Simulation summary

Crystal  Case  Method  Remark  Result
thermal atomic layer deposition of Mo on Mo(321) from MoOCl4 and Al(CH3)3, with MoOCl4 dosed first  doses: 10 Pa for 2 s then 100 Pa for 10 s, with 5 s purges  a mean-field microkinetic model on rev-vdW-DF2 (worse than guessing on published processes)  this model missed its lab check; every site acts as a step edge in the model; saturation is unsure, as dense layers rebuild the surface; no growth of Mo; that may be false, as this functional puts deposition too far uphill; a gap in growth may be false, as a full layer can jam in the model  net GPC (Mo, 400 °C) 0.13 atoms/nm²
thermal ALD of MoSi2 by sequential MoBr4 and then SiH3N(CH3)2 exposures on Mo/Si-terminated tetragonal-phase MoSi2(110)  doses: 10 Pa for 2 s then 100 Pa for 10 s, with 5 s purges  a mean-field microkinetic model on optB88-vdW//rev-vdW-DF2 (worse than guessing on published processes)  this model missed its lab check; growth from the precursor alone may be false; saturation is unsure, as dense layers rebuild the surface; self-limited growth  net GPC (Mo, 200 °C) 0.28 atoms/nm²; net GPC (Si, 200 °C) 0.55 atoms/nm²